{"compound": "cubic CrCu₃Se₄", "space_group": "P-43m", "method": "r2SCAN meta-GGA", "vibrational free energy (50 K) [meV/atom]": 29, "vibrational free energy (100 K) [meV/atom]": 25, "vibrational free energy (200 K) [meV/atom]": 4, "vibrational free energy (298 K) [meV/atom]": -28, "vibrational free energy (600 K) [meV/atom]": -168, "vibrational free energy (1000 K) [meV/atom]": -414}
{"compound": "trigonal BaHfP₂O₈", "space_group": "P-3", "method": "r2SCAN meta-GGA", "vibrational free energy (50 K) [meV/atom]": 85, "vibrational free energy (100 K) [meV/atom]": 83, "vibrational free energy (200 K) [meV/atom]": 72, "vibrational free energy (298 K) [meV/atom]": 54, "vibrational free energy (600 K) [meV/atom]": -32, "vibrational free energy (1000 K) [meV/atom]": -198}
{"compound": "L12 Fe₃Ge", "method": "r2SCAN meta-GGA", "vibrational free energy (50 K) [meV/atom]": 37, "vibrational free energy (100 K) [meV/atom]": 35, "vibrational free energy (200 K) [meV/atom]": 21, "vibrational free energy (298 K) [meV/atom]": -3, "vibrational free energy (600 K) [meV/atom]": -120, "vibrational free energy (1000 K) [meV/atom]": -334}
{"compound": "Pd5Cu5B2", "space_group": "F-43m", "method": "r2SCAN meta-GGA", "vibrational free energy (50 K) [meV/atom]": 36, "vibrational free energy (100 K) [meV/atom]": 32, "vibrational free energy (200 K) [meV/atom]": 14, "vibrational free energy (298 K) [meV/atom]": -14, "vibrational free energy (600 K) [meV/atom]": -142, "vibrational free energy (1000 K) [meV/atom]": -371}
{"compound": "orthorhombic C₇H₅CuN₃O₂", "space_group": "Pnma", "method": "r2SCAN+rVV10", "vibrational free energy (50 K) [meV/atom]": 181, "vibrational free energy (100 K) [meV/atom]": 180, "vibrational free energy (200 K) [meV/atom]": 173, "vibrational free energy (298 K) [meV/atom]": 162, "vibrational free energy (600 K) [meV/atom]": 108, "vibrational free energy (1000 K) [meV/atom]": -4}
{"compound": "monoclinic Ga₃SiCN₃", "space_group": "Pm", "method": "r2SCAN meta-GGA", "vibrational free energy (50 K) [meV/atom]": 87, "vibrational free energy (100 K) [meV/atom]": 86, "vibrational free energy (200 K) [meV/atom]": 81, "vibrational free energy (298 K) [meV/atom]": 69, "vibrational free energy (600 K) [meV/atom]": 3, "vibrational free energy (1000 K) [meV/atom]": -138}
{"compound": "LiVO2", "space_group": "C2/m", "method": "r2SCAN+U", "vibrational free energy (50 K) [meV/atom]": 70, "vibrational free energy (100 K) [meV/atom]": 69, "vibrational free energy (200 K) [meV/atom]": 63, "vibrational free energy (298 K) [meV/atom]": 51, "vibrational free energy (600 K) [meV/atom]": -23, "vibrational free energy (1000 K) [meV/atom]": -177}
{"compound": "orthorhombic ScAgSe₂", "space_group": "P2₁2₁2₁", "method": "r2SCAN meta-GGA", "vibrational free energy (50 K) [meV/atom]": 23, "vibrational free energy (100 K) [meV/atom]": 17, "vibrational free energy (200 K) [meV/atom]": -9, "vibrational free energy (298 K) [meV/atom]": -46, "vibrational free energy (600 K) [meV/atom]": -204, "vibrational free energy (1000 K) [meV/atom]": -473}
{"compound": "monoclinic barium carbonate", "method": "r2SCAN meta-GGA", "vibrational free energy (50 K) [meV/atom]": 93, "vibrational free energy (100 K) [meV/atom]": 90, "vibrational free energy (200 K) [meV/atom]": 77, "vibrational free energy (298 K) [meV/atom]": 57, "vibrational free energy (600 K) [meV/atom]": -36, "vibrational free energy (1000 K) [meV/atom]": -209}
{"compound": "trigonal SnNiTeO₆", "space_group": "P-31c", "method": "r2SCAN+U", "vibrational free energy (50 K) [meV/atom]": 74, "vibrational free energy (100 K) [meV/atom]": 73, "vibrational free energy (200 K) [meV/atom]": 66, "vibrational free energy (298 K) [meV/atom]": 53, "vibrational free energy (600 K) [meV/atom]": -22, "vibrational free energy (1000 K) [meV/atom]": -177}
{"compound": "cubic TaCuBa₂O₆", "space_group": "Fm-3m", "method": "r2SCAN meta-GGA", "vibrational free energy (50 K) [meV/atom]": 55, "vibrational free energy (100 K) [meV/atom]": 53, "vibrational free energy (200 K) [meV/atom]": 42, "vibrational free energy (298 K) [meV/atom]": 23, "vibrational free energy (600 K) [meV/atom]": -75, "vibrational free energy (1000 K) [meV/atom]": -262}
{"compound": "cubic Rh₃GdC", "space_group": "Pm-3m", "method": "r2SCAN meta-GGA", "vibrational free energy (50 K) [meV/atom]": 35, "vibrational free energy (100 K) [meV/atom]": 31, "vibrational free energy (200 K) [meV/atom]": 12, "vibrational free energy (298 K) [meV/atom]": -17, "vibrational free energy (600 K) [meV/atom]": -149, "vibrational free energy (1000 K) [meV/atom]": -383}